Simulation summary

Calculations on monoclinic Sn2HfGeSi2N8 (space group Pm, monoclinic) (-0.8% biaxial strain parallel to (001)) with DFT-LDA yield an energy relative to the unstrained cell of 1.257 meV/atom and a mean in-plane stress, positive in tension of -1.891 GPa.

With r²SCAN, we obtain for tetragonal WMoGeSi3 (space group P4mm, tetragonal) (-2% biaxial strain parallel to (001)) a strain normal to the (001) plane of 0.806 %.

With rVV10, we obtain for rhombohedral PbSiCTe (space group R3m, rhombohedral) a lowest optical phonon at the zone centre (negative if imaginary) of 52.84 cm⁻¹.

With r²SCAN, we obtain for NbTa2C3 (space group P-3m1) a density of 12.14 g/cm³, a mean distance to the nearest neighbour of 2.229 Å, a lattice constant a of 3.160 Å, a lattice constant c of 15.52 Å and a mean distance from the Nb site to its 6 nearest neighbours of 2.250 Å.

Calculations on perovskite YCrO3 (-2% biaxial strain parallel to (100)) with revTPSS (remark: not the ground state; doubtful: the result may have an error that comes from the set-up or the analysis) yield a mean electron mass of 1.49 electron masses.

Calculations on cubic WAl2 (space group Fm-3m, cubic) with GGA-PBEsol yield a density of states within about 0.2 eV of the Fermi level of 1.134 states/eV per atom and a mean Fermi velocity of 3.830 10⁵ m/s.

With DFT-LDA, we obtain for orthorhombic Sn2AsF (space group Pmn21, orthorhombic) (under 1 GPa) a volume of 23 Å³ per atom.

With rev-vdW-DF2, we obtain for trigonal InGa3N3Sb (space group P3m1, trigonal) (+1% biaxial strain parallel to (0001)) a calculated band gap of 0.0 eV.

With BLYP, we obtain for trigonal ordered Ga0.5Al0.5P (space group P3m1, trigonal) (uniaxially strained by +0.8% along [0001]) a volume of 22 Å³ per atom.

With r2SCAN+rVV10, we obtain for orthorhombic Nb2V2CN3 (space group Imm2, orthorhombic) (uniaxially strained by +3% along [001]) a density of states within about 0.2 eV of the Fermi level of 0.494 states/eV per atom, an energy relative to the unstrained cell of 12.55 meV/atom and a uniaxial stress, positive in tension of 13.65 GPa.

With PW91, we obtain for CaAu2O4 (space group I41/a) (remark: doubtful) a hole mass (harmonic mean over directions) of 3.836 m_e.

Calculations on Ca4Co3F14 (space group P-62m) with PBE+U yield a largest spin moment on one atom of 2.780 μB.

With GGA-PBE, we obtain for RbBaI3 (space group Pnma) an energy of formation of -1.9 eV per atom.

With GGA-PBEsol, we obtain for orthorhombic InGaPSb (space group Pmm2, orthorhombic) a volume of 27 Å³ per atom.

Calculations on cubic BaSrHf2O6 (space group Fm-3m, cubic) (+1.6% biaxial strain parallel to (110)) with GGA-PBEsol (remark: doubtful) yield an energy relative to the unstrained cell of 7.129 meV/atom.

With MACE-MPA-0 (machine-learned potential), we obtain for monoclinic ordered Mg0.25Zn0.75O (space group Cm, monoclinic) an energy of formation of -1.9 eV per atom.